Calculated properties

formula	space group	case	functional	remark	result
cubic diamond (C)	-	complex of substitutional Si and a single vacancy, total magnetization (μB): 1 for q = -1, 0 for q = -2	HSE06	such values missed their lab check	E(q = -1, Req of q = -2) − E(q = -1, Req of q = -1) 0.08 eV; S (q = -1, from the q = -2 geometry) 0.81; effective phonon energy at charge -1, -1/-2 configuration coordinate 98 meV; E(q = -2, Req of q = -1) − E(q = -2, Req of q = -2) 0.08 eV; S (q = -2, from the q = -1 geometry) 0.81; effective phonon energy at charge -2, -1/-2 configuration coordinate 101 meV
AlN(10-10) with one NH2 adsorbed at each top-layer Al site and one H at each top-layer N site	-	Al atom (bonded to 3 Cl, and to 2 N of the surface) of intact adsorbed AlCl3, surface coverage 1.08 nm⁻²	r2SCAN+rVV10	-	length of the shortest aluminum–chlorine bond 2.13 angstrom; longest Al–Cl bond length 2.32 angstrom; adsorbate–substrate bond distance d(Al–N) 1.96 angstrom; height above the topmost non-hydrogen atom of the adsorbate-free surface 1.2 angstrom
tetragonal (P42/nmc) HfO2 with Y on 3.12% of the cation sites and V on 3.12% of the cation sites	-	stress-free, one quasi-random Hf30YVO64 cell	r2SCAN+rVV10	not checked against measurements; the tetragonal cell is distorted, and is tetragonal only on average; the cell is held, and may deform if free	tr(ε∞)/3 4.77
HfZrO4	P21	Pb on Zr's site, an ordered alloy, with the pure elements as reservoirs	rev-vdW-DF2 with HSE06 band edges	not checked against measurements	formation energy ΔEf with the Fermi level at the center of the bandgap 8.32 eV; most stable charge state with the Fermi level at midgap -2 e
α-quartz SiO2	-	complex of O-site F and Si-site Sn, lowest-energy structure taken separately for each charge	r2SCAN	the supercell may bias an open shell's anisotropy; not checked against measurements	strain derivative of the formation energy in charge state 0 under tensile biaxial strain in the (001) plane -123 meV/%; dE_f/dε for uniaxial stress ∥ [100] (ε > 0 in tension, q = 0, min. over orientations) -80 meV/%; maximum ∂E_form/∂ε over orientations, uniaxial tension along [100] with lateral relaxation, charge state 0 -26 meV/%
c-BN	-	interstitial B, total magnetization (μB): 0 for q = +3, 1 for q = +2	r2SCAN	one charge is never the lowest (negative U); such energies were too low in their lab check	vertical defect-to-conduction-band transition energy, initial charge +2 4.80 eV; photon energy of vertical emission on hole capture at charge +2, if radiative 0.20 eV
oxidation of the Si–Ge bond in SiH(OH)2-GeH3 (a cluster model of SiGe) by aqueous H2O2 in the presence of F⁻	-	3 more explicit waters, c(etchant) = 1 mol/L, etchant preassembled, oxidation in multiple steps	r2SCAN-D4/SMD//B3LYP-D4	this method missed its lab check; ωB97M-V's barriers for Ge and SiGe are far above those from measured etch rates	largest free energy barrier at 25 °C measured from the reactants or any preceding minimum 32.3 kJ/mol; lg(k/s⁻¹) per bond from Eyring theory at 25 °C and c(preassociated etchant) = 1 mol/L 7.1
4H-SiC	P63mc, hexagonal	complex of Si-site Mg and Si-site P, 4H polytype, -1 charge state, Si site with 4 C neighbors at 1.88–1.89 Å	r2SCAN	such values missed their lab check	Si 2p initial-state CLS (binding-energy scale, perfect-crystal reference) of one atom at a distance of 3.4 Å from the defect centre -0.65 eV; C 1s initial-state CLS (binding-energy scale, perfect-crystal reference) of one atom at a distance of 3.5 Å from the defect centre -1.66 eV; initial-state ΔEB(Si 2p) w.r.t. perfect crystal (avg. of 3 atoms at r = 4.1 Å from defect center, lower-valued of 2 site types at this r) -0.66 eV; initial-state Si 2p core-level binding energy shift relative to the pristine crystal, averaged over 2 atoms at 4.1 Å from the defect center (higher value of 2 inequivalent site types at that distance) -0.10 eV; Si 2p initial-state CLS (binding-energy scale, perfect-crystal reference) of one atom at a distance of 4.6 Å from the defect centre -0.65 eV
amorphous In-Ga-Zn oxide (In:Ga:Zn = 2:1:3)	-	O atom (bonded to 2 In, 1 Ga and 2 Zn at 1.89 to 2.50 Å), defect-free, quenched sample 5	r2SCAN with semicore states	such values missed their lab check; a learned potential made the glass	¹⁷O quadrupolar coupling constant C_Q 0.90 MHz
V_P-O complex near the interface of Al2O3 on In-terminated InP(001)	-	distance into InP from interface 1: 2.0 Å (upper cation-terminated (001) face of InP, Al2O3 overlayer)	HISS	one site in one model; includes a wider rearrangement of the stack; not checked against measurements	passivation energy referenced to molecular O2 (negative = exothermic, EF at mid-gap of InP) -2.80 eV; passivation reaction energy (negative if exothermic) from H2O, releasing H2 (Fermi level at mid-gap of InP) -0.04 eV
Nb- and N-doped o-ZrO2 (Pca2₁), Nb on 6.25% of cation sites and N on 3.12% of anion sites	-	zero stress, single Zr30Nb2O62N2 SQS, lowest-energy unconstrained switching path found, 32 f.u. reversed	r2SCAN	not checked against measurements; its saddle is one of uniform reversal	polarization switching barrier 34.5 meV per formula unit
cation-anion co-doped ZrO2 (Y on 3.12% of metal sites, Cl on 1.56% of anion sites) in the antipolar orthorhombic Pbca phase	-	unstressed, disorder represented by a single Zr31YO63Cl quasirandom cell	LDA	not checked against measurements	shortest cell edge in the pseudocubic setting 5.012 angstrom; middle pseudocubic lattice parameter 5.052 angstrom; pseudocubic long-axis length 5.231 angstrom
attack by H2O2, with retention of its O–O bond, that ruptures the Sc–O bond of a Sc(OH)F(H2O)-OSc(OH)2(H2O) cluster representing Sc2O3 in aqueous medium	-	3 additional explicit water molecules, 1 M etchant, alternative to the lowest pathway found, incoming group binds to the metal first	LC-ωPBE-D3(BJ)/SMD//B3LYP-D4	this method missed its lab check; a structure keeps a stray imaginary mode; the metal has fewer neighbors than in many solids, so may react far more easily than its film; the metal may hold too few waters; ωB97M-V's barriers on metals are below measured ones; forms with a further bridge, which can be much lower, were left out	largest free energy barrier at 25 °C measured from the reactants or any preceding minimum 44.1 kJ/mol
CdTe:Cu (F-43m, N_Cu = 9.0×10²⁰ cm⁻³, 6.25% of Cd sites)	-	neutral dopant repeated periodically, cell clamped at the dopant-free r2SCAN+rVV10 lattice, SO coupling ignored	HSE06 on r2SCAN geometries	not checked against measurements	ΔE_VBM (doped − undoped, lowest sublevel, minority spin) -0.546 eV; spectral weight of the lowest-lying minority-spin level derived from the valence-band edge 8 %; shift due to doping of the second-lowest minority-spin level arising from the splitting of the valence band maximum (VBM) 0.236 eV; spectral weight of the 2nd-lowest sublevel of the split VB edge for minority spin 89 %
aqueous oxidation of the Si-Si bond of SiF-Si at a corner of a ten-atom cage cut from silicon and capped with H, as on a (111) face (a cluster model of silicon) by H2O2 with F⁻	-	3 more explicit waters, c(etchant) = 1 mol/L, etchant preassembled, oxidation in multiple steps	ωB97M-V/C-PCM//B3LYP-D4	this method missed its lab check	largest free energy barrier at 25 °C measured from the reactants or any preceding minimum 72.7 kJ/mol; lg(k/s⁻¹) per bond from Eyring theory at 25 °C and c(preassociated etchant) = 1 mol/L 0.1
fluorinated monoclinic HfO2(-111), with 18.3 F per nm²	-	surface F atom (bonded to Hf; 0.5 Å below the adsorbate-free surface's top heavy atom) beside intact adsorbed EtCOOH, coverage 0.76 per nm²	r2SCAN ΔSCF on r2SCAN+rVV10 geometries	its lab check passed, but had no case like this; the surface is metastable, as it has a lower form; a bond of the surface opens	F 1s BE (vs. E_vac of the adsorbate-free surface, one-point calibration to experiment) 691.17 eV
gas-phase formation of SiBr3OC(CH3)(O) and HBr from SiBr4 and CH3C(O)OH by protonolysis	-	-	ωB97M-V//ωB97X-D3(BJ)	-	Eckart tunneling coefficient of the highest-lying transition state at 100 °C 1; Eckart tunneling coefficient of the highest-lying transition state at 200 °C 1; Eckart tunneling coefficient of the highest-lying transition state at 300 °C 1; Eckart tunneling coefficient of the highest-lying transition state at 400 °C 1
diffusion of the pair of substitutional As and a vacancy on Si sites along the (112)[1-10] symmetric tilt grain boundary in C11b MoSi2	-	-	RPBE	not checked against measurements	segregation energy referenced to the identical defect in bulk MoSi2 (negative values favor segregation) -1.77 eV
bare, distorted (100) surface of cubic TaN	-	C atom (bonded to 3 H and In) of intact adsorbed InMe3, surface coverage 0.65 nm⁻²	RPBE ΔSCF on r2SCAN+rVV10 geometries	not checked against measurements; the thin slab distorts; the surface is metastable, as it has a lower form; the slab is probably too thin, so it may be 0.4 eV off; at best metastable, as a reacted form is lower	ΔBE(C 1s) vs. C bonded to 3 H and In in InMe3(g) (adsorbate-free surface work function added) -1.75 eV
dissociation step *COH → *OH + *C on the (110) facet of RuAl terminated by both Al and Ru	-	-	RPBE//rev-vdW-DF2	-	activation energy from the adsorbed reactant 0.99 eV
slab of Si(100)-(2×1) with each dimer atom capped by one H and HCl subsequently added at an areal density of 2.5 nm⁻²	-	recoil ejection of SiHCl from the surface, single trajectory, recoil energy 7.115 eV, whole SiHCl group kicked along the outward surface normal, 2 Si–Si bonds to the surface, group's Si atom 3.12 Å below the topmost atom, 1.18 nm² cell, 0 K	r2SCAN molecular dynamics	-	surface-normal KE of SiHCl at 12.81 fs 6.06 eV; surface-normal KE of SiHCl at 25.02 fs 4.41 eV; surface-normal KE of SiHCl at 40.3 fs 2.63 eV; surface-normal KE of SiHCl at 60.1 fs 1.15 eV; surface-normal KE of SiHCl at 97.5 fs 0.40 eV; surface-normal KE of SiHCl at 143.7 fs 0.38 eV
(111)-oriented TiN with one NH on every N site of the next growth layer	-	C atom (bonded to 3 H and C; one of 3 alike) of intact adsorbed AlEt3, surface coverage 1.08 nm⁻²	PBEsol ΔSCF on r2SCAN+rVV10 geometries	not checked against measurements; an idealized termination; the hole is probably overscreened in this small cell	core-level C 1s binding-energy shift (relative to C bonded to 3 H and C in gaseous AlEt3, after adding the adsorbate-free surface's work function) -2.80 eV
diffusion of the pair of substitutional Cl and a vacancy on Si sites along the Σ11 (113)[1-10] symmetric tilt grain boundary in fluorite CoSi2	-	-	PBEsol	not checked against measurements	segregation energy referenced to the identical defect in bulk CoSi2 (negative values favor segregation) -2.21 eV
Sn3 cluster adsorbed on the bare WC(0001) surface with W termination	-	minimum-energy configuration found, non-reacted with the surface	PBEsol	the same calculation in r2SCAN+rVV10 missed its lab check; the program warned about an electronic state	per-atom atomisation energy of the adsorbed cluster into gas-phase atoms, leaving the clean slab 4.77 eV
fluorinated α-Al2O3(1-102) with 8.2 terminal F and 8.2 μ-F per square nanometre	-	surface F atom (bonded to 2 Al; 1.4 Å below the adsorbate-free surface's top heavy atom) beside reacted HfCl4 (split into Cl3Hf (on F) and Cl (on Al)), surface coverage 0.82 nm⁻²	r2SCAN on r2SCAN+rVV10 geometries	the surface is metastable, as it has a lower form; other products may be lower	F Bader charge (ground state) -0.87 e; Bader charge on F in the core-hole state, including the charge of the hole -0.05 e
2H-WS2 (P63/mmc) with Te on 1% of the S sites (3.7×10²⁰ cm⁻³)	-	bulk layered crystal, periodic array of neutral dopants, at the undoped r2SCAN+rVV10 lattice, no spin-orbit coupling	TASK on r2SCAN+rVV10 geometries	not checked against measurements	ratio of free-carrier concentration in the host bands to dopant concentration 0.00
palladium silicide (Pd2Si)	P-62m, hexagonal	Si-site Mo, lowest-energy inequivalent site	optB86b-vdW on r2SCAN geometries	not checked against measurements	heat of solution of molybdenum (references: bulk Mo and bulk Si) 3.41 eV
single O vacancy in the near-interface region of an amorphous Al2O3/(-201)-oriented β-Ga2O3 structure	-	1.1 Å into β-Ga2O3 from interface 1, site bonded to 3 Ga	HISS	one site in one model; a metastable level in HSE06; the same calculation in HSE06 missed its lab check	E(+1/0) − EV(β-Ga2O3) 2.71 eV
Ru(0001) surface with a 1/4 ML p(2×2) oxygen adlayer in hcp hollow sites	-	C atom (in C13H17HfO; bonded to 3 H and O) of reacted Hf(MeCp)2Me(OMe) (split into C13H17HfO (on O) and CH3 (on Ru)), surface coverage 0.57 nm⁻²	PBEsol ΔSCF on r2SCAN+rVV10 geometries	its lab check passed, but had no case like this; other products may be lower	C 1s core-level binding energy relative to EF (calibrated against one experimental peak) 285.87 eV
cubic Y2O3	Ia-3	N on O's site next to Si on Y's site, charge +1, C1 symmetry, local vibrational mode: the 3rd highest of 5, shared by the defect's Si and N	PBEsol at r2SCAN's lattice	its lab check passed, but had no case like this	harmonic vibrational wavenumber 719 cm^-1
an adlayer of atomic Al on Al/Cu-terminated η2-CuAl(001) (axes b < c < a)	-	1.23 nm² cell	rev-vdW-DF2	not checked against measurements; the surface itself rearranges	average formation energy per adsorbate at a coverage of 16.2 nm⁻², relative to bulk Al 0.03 eV
α-SnO	-	complex of O-site F and Sn-site In, q = 0	r2SCAN	such values missed their lab check	O 1s initial-state CLS (binding-energy scale, perfect-crystal reference) of one atom at a distance of 2.2 Å from the defect centre -0.18 eV; O 1s initial-state CLS (binding-energy scale, perfect-crystal reference) of one atom at a distance of 2.3 Å from the defect centre -0.15 eV; O 1s initial-state CLS (binding-energy scale, perfect-crystal reference) of one atom at a distance of 2.9 Å from the defect centre -0.15 eV; initial-state chemical shift of the O 1s binding energy with respect to the defect-free host, averaged over 2 atoms located 3.5 Å from the center of the defect 0.07 eV; O 1s initial-state CLS (binding-energy scale, perfect-crystal reference) of one atom at a distance of 4.8 Å from the defect centre 0.14 eV